baddeleyite-type hafnium(IV) oxide, W-vacancy pair (W<sub>Hf</sub>–Va<sub>Hf</sub>), charge -3, spin 1/2, about C1 symmetry, nucleus: O with 3 Hf at 2.08 to 2.27 Å and 1 W at 2.31 Å, 2.31 Å from the atom with the most spin by DD-PBE0 on HSE06 geometries -> isotropic hyperfine parameter a for ¹⁷O -3.67 MHz, anisotropic part b of the ¹⁷O hyperfine interaction (A∥ = a<sub>iso</sub> + 2b) -3.09 MHz, ¹⁷O quadrupole coupling constant -1.19 MHz, Voronoi spin population of the atom 0.027 electrons
monoclinic gallium sesquioxide, Fe-Si pair (Fe<sub>Ga</sub>–Si<sub>Ga</sub>), charge +1, spin 5/2, on the Ga site with 4 O at a mean 1.84 Å and the Ga site with 6 O at a mean 2.00 Å, about Cs symmetry, nucleus: O with 2 Ga at 1.83 to 1.94 Å and 1 Fe at 1.95 Å, 1.95 Å from the atom with the most spin, mean of 2 alike by PBEsol on HSE06 geometries -> isotropic hyperfine parameter a for ¹⁷O -13.1 MHz, anisotropic part b of the ¹⁷O hyperfine interaction (A∥ = a<sub>iso</sub> + 2b) -2.17 MHz, ¹⁷O quadrupole coupling constant 3.99 MHz, Voronoi spin population of the atom 0.181 electrons
α-Al2O3 in R-3c, Ca on Al's site next to Hf on Al's site, charge -1, spin 1/2, about C3 symmetry, nucleus: O with 4 Al at 1.86 to 1.98 Å, 3.41 Å from the atom with the most spin, mean of 3 alike by HSE -> isotropic hyperfine parameter a for ¹⁷O -8.65 MHz, anisotropic part b of the ¹⁷O hyperfine interaction (A∥ = a<sub>iso</sub> + 2b) -0.91 MHz, ¹⁷O quadrupole coupling constant 2.26 MHz, quadrupole asymmetry parameter 0.41, Voronoi spin population of the atom 0.016 electrons, net s-electron spin within the atom's projector augmented-wave sphere 0.001 electrons
monoclinic ZrO2 in P21/c, Si on Zr's site next to a vacancy of O, charge -1, spin 1/2, on the O site with 3 Zr at a mean 2.09 Å, about C1 symmetry, nucleus: O with 1 Si at 1.72 Å and 2 Zr at 2.11 to 2.15 Å, 1.72 Å from the atom with the most spin by PBEsol on HSE06 geometries -> isotropic hyperfine parameter a for ¹⁷O -7.60 MHz, anisotropic part b of the ¹⁷O hyperfine interaction (A∥ = a<sub>iso</sub> + 2b) -1.80 MHz, ¹⁷O quadrupole coupling constant -2.22 MHz, Voronoi spin population of the atom 0.027 electrons
HfSiO4 in I41/amd, B on Si's site next to a vacancy of O, charge 0, spin 1/2, about Cs symmetry, nucleus: O with 1 Si at 1.63 Å and 2 Hf at 2.10 to 2.26 Å, 2.1 Å from the atom with the most spin by PBEsol on HSE06 geometries -> isotropic hyperfine parameter a for ¹⁷O -27.6 MHz, anisotropic part b of the ¹⁷O hyperfine interaction (A∥ = a<sub>iso</sub> + 2b) -1.35 MHz, ¹⁷O quadrupole coupling constant -2.72 MHz, Voronoi spin population of the atom 0.013 electrons
cubic Y2O3 in Ia-3, Ge on Y's site next to interstitial H, charge +1, spin 1/2, on the Y site with 6 O at a mean 2.28 Å, about C1 symmetry, nucleus: O with 1 H at 0.98 Å and 3 Y at 2.25 to 2.38 Å, 3.07 Å from the atom with the most spin by PBEsol on HSE06 geometries (remark: this charge is never the stable one) -> isotropic hyperfine parameter a for ¹⁷O -32.4 MHz, anisotropic part b of the ¹⁷O hyperfine interaction (A∥ = a<sub>iso</sub> + 2b) -9.26 MHz, ¹⁷O quadrupole coupling constant -6.71 MHz, Voronoi spin population of the atom 0.052 electrons
rutile germanium(IV) oxide, Cr-for-Ge substitution, charge -1, spin 3/2, about D2h symmetry, nucleus: O with 2 Ge at 1.84 to 1.86 Å and 1 Cr at 1.94 Å, 1.94 Å from the atom with the most spin, mean of 4 alike by HSE -> isotropic hyperfine parameter a for ¹⁷O 3.33 MHz, anisotropic part b of the ¹⁷O hyperfine interaction (A∥ = a<sub>iso</sub> + 2b) -1.43 MHz, ¹⁷O quadrupole coupling constant 6.97 MHz, quadrupole asymmetry parameter 0.73, Voronoi spin population of the atom 0.025 electrons, net s-electron spin within the atom's projector augmented-wave sphere -0.001 electrons
InGaZnO<sub>4</sub> (indium gallium zinc oxide) in P2/m, W-Zn pair (W<sub>In</sub>–Zn<sub>Ga</sub>), Ga and Zn ordered in rows, charge +1, spin 1/2, on the In site with 6 O at a mean 2.19 Å, about C1 symmetry, nucleus: O with 1 W at 2.03 Å, 1 Zn at 2.04 Å and 2 In at 2.21 to 2.24 Å, 2.03 Å from the atom with the most spin by HSE -> isotropic hyperfine parameter a for ¹⁷O -2.47 MHz, anisotropic part b of the ¹⁷O hyperfine interaction (A∥ = a<sub>iso</sub> + 2b) -4.97 MHz, ¹⁷O quadrupole coupling constant -1.10 MHz, quadrupole asymmetry parameter 0.52, Voronoi spin population of the atom 0.042 electrons, site-projected net spin of p character (PAW sphere) 0.011 electrons
ZrSiO4 in I41/amd, F on O's site next to interstitial H, charge -1, spin 1/2, about C1 symmetry, nucleus: O with 1 Si at 1.61 Å and 2 Zr at 2.20 to 2.23 Å, 2.23 Å from the atom with the most spin by DD-PBE0 on HSE06 geometries -> isotropic hyperfine parameter a for ¹⁷O 3.59 MHz, anisotropic part b of the ¹⁷O hyperfine interaction (A∥ = a<sub>iso</sub> + 2b) -1.86 MHz, Voronoi spin population of the atom 0.036 electrons
alpha-quartz SiO2 in P3221, Ga on Si's site next to Sn on Si's site, charge 0, spin 1/2, about C1 symmetry, nucleus: O with 1 Ga at 1.98 Å and 1 Sn at 2.00 Å, with the most spin by r2SCAN on HSE06 geometries (remark: in a test radical the isotropic part was over 25% off the all-electron value) -> isotropic hyperfine parameter a for ¹⁷O -84.6 MHz, anisotropic part b of the ¹⁷O hyperfine interaction (A∥ = a<sub>iso</sub> + 2b) -117 MHz
HfZrO<sub>4</sub> (hafnium zirconate) in Pc, La-H pair (La<sub>Hf</sub>–H<sub>i</sub>), polar orthorhombic phase, Hf and Zr in alternate (001) planes, charge -1, spin 1/2, about C1 symmetry, nucleus: O with 1 H at 1.02 Å, 1 Hf at 2.09 Å, 1 Zr at 2.22 Å and 1 La at 2.48 Å, 3.51 Å from the atom with the most spin by PBEsol on HSE06 geometries (remark: this charge is never the stable one) -> isotropic hyperfine parameter a for ¹⁷O -64.6 MHz, anisotropic part b of the ¹⁷O hyperfine interaction (A∥ = a<sub>iso</sub> + 2b) -10.1 MHz, ¹⁷O quadrupole coupling constant -5.98 MHz, Voronoi spin population of the atom 0.062 electrons
tetragonal strontium titanium trioxide, Co-for-Ti substitution, charge -2, spin 3/2, about Ci symmetry, nucleus: O with 1 Ti at 1.81 Å, 1 Co at 2.05 Å and 4 Sr at 2.70 to 2.79 Å, 2.05 Å from the atom with the most spin, mean of 6 alike by PBEsol on HSE06 geometries (remark: some of the distortion may be the host's own) -> isotropic hyperfine parameter a for ¹⁷O -17.4 MHz, anisotropic part b of the ¹⁷O hyperfine interaction (A∥ = a<sub>iso</sub> + 2b) -2.89 MHz, ¹⁷O quadrupole coupling constant -0.78 MHz, Voronoi spin population of the atom 0.070 electrons
MgO (magnesium monoxide), Co-for-Mg substitution, charge 0, spin 3/2, about D2h symmetry, nucleus: O with 5 Mg at 2.08 to 2.10 Å and 1 Co at 2.13 Å, 2.13 Å from the atom with the most spin, mean of 4 alike by DD-PBE0 on HSE06 geometries -> isotropic hyperfine parameter a for ¹⁷O -11.6 MHz, anisotropic part b of the ¹⁷O hyperfine interaction (A∥ = a<sub>iso</sub> + 2b) -2.63 MHz, ¹⁷O quadrupole coupling constant -1.07 MHz, Voronoi spin population of the atom 0.038 electrons
ZnO (zinc monoxide), Mg-Sn pair (Mg<sub>Zn</sub>–Sn<sub>Zn</sub>), charge +1, spin 1/2, about Cs symmetry, nucleus: O with 1 Mg at 2.02 Å, 1 Sn at 2.02 Å and 2 Zn at 2.05 Å, 2.02 Å from the atom with the most spin by r2SCAN on HSE06 geometries (remark: probably depends on the cell's size; in a test radical the isotropic part was over 25% off the all-electron value) -> isotropic hyperfine parameter a for ¹⁷O -106 MHz, anisotropic part b of the ¹⁷O hyperfine interaction (A∥ = a<sub>iso</sub> + 2b) -8.08 MHz